Calculated properties

We ran r2SCAN shifted to the HSE06 gap on tetragonal RbK2PdF5 in No. 127 and found that its photon energy hν at the 1 per micron onset of direct absorption is 5.27 eV, its computed optical absorption onset relative to Eg is 0.57 eV, its photon energy hν at the 10 per micron onset of direct absorption is 7.50 eV, its direct absorption coefficient at 589 nm is 0.00 per μm and its limiting efficiency of a 0.5-micrometre-thick solar cell based on the direct absorption spectrum is 0.0 %.
When tetragonal BaMnPF in No. 129 is calculated with r2SCAN shifted to the HSE06 gap, the ordinary refractive index at 589 nm is 3.19 and the refractive index for 589 nm light polarised parallel to the c-axis is 2.53.